DFT results

Task: estimate the B3LYP-D4/C-PCM result for the third TS of the aqueous GaCl2(H2O)-SbH2 + H3PO4 reaction (Ga-Sb bond-breaking pathway, cluster model of GaSb) (3 further explicit waters, etchant at 1 mol/L, a path on which the metal first binds the new group; at this point: Ga-O forms and Ga-Sb breaks).
Answer: internuclear distance of the scissile Ga–Sb bond to the leaving group 2.710 angstrom, abs(ν_imag) 64 cm^-1, interatomic distance r(Ga-O) for the developing bond 2.861 angstrom and attack angle relative to the bond to the leaving group 174 degrees